CdSn₃S₄ [R-3m], uniaxial strain ε = +1.5% along [0001] | GGA-PBE | average transverse strain: -0.481 %
CdHgSe₂ [P3m1], uniaxial strain ε = +1.5% along [1-100] | GGA-PBE | average transverse strain: -0.529 %
K₄CdP₂ [R-3m], uniaxial strain ε = -0.8% along [11-20] | r²SCAN | average transverse strain: 0.184 %
SnSi₄Ge₅ [I-4], uniaxial strain ε = -1.6% along [001] | r²SCAN | average transverse strain: 0.443 %
rhombohedral InSe, uniaxial strain ε = +3% along [0001] | PBE+D3(BJ) | average transverse strain: -0.376 %
Fe₂Co₃Ni₃ [P4mm], uniaxial strain ε = -1.5% along [110] | GGA-PBEsol | average transverse strain: 0.430 %
PdNi2 [Immm], -0.75% uniaxial strain along [001] | GGA-PBE (remark: doubtful) | average transverse strain: 0.281 %
NaNbO₃ [R3m], uniaxial strain ε = -0.8% along [0001] | GGA-PBEsol | average transverse strain: 0.224 %
WMo3N4 [P-6m2], +2% uniaxial strain along [1-100] | LDA | average transverse strain: -0.468 %
BaGa₂H₂ [P-3m1], uniaxial strain ε = -1.5% along [0001] | r²SCAN | average transverse strain: 0.226 %
ferroelectric LiNbO3 [R3c], +2.4% uniaxial strain along [11-20] | GGA-PBE | average transverse strain: -0.515 %
ScInO₃ [R32], uniaxial strain ε = +0.5% along [1-100] | GGA-PBEsol | average transverse strain: -0.177 %
ScSi₂TaO₈ [I-4m2], uniaxial strain ε = +1% along [001] | GGA-PBE | average transverse strain: -0.325 %
ThAl2 [P6/mmm], -1.2% uniaxial strain along [0001] | r²SCAN | average transverse strain: 0.307 %
In₃Ga₂Al₃N₈ [P3m1], uniaxial strain ε = +1.2% along [11-20] | GGA-PBE | average transverse strain: -0.306 %
Hg2SeTe [P3m1], +2% uniaxial strain along [11-20] | GGA-PBEsol | average transverse strain: -0.747 %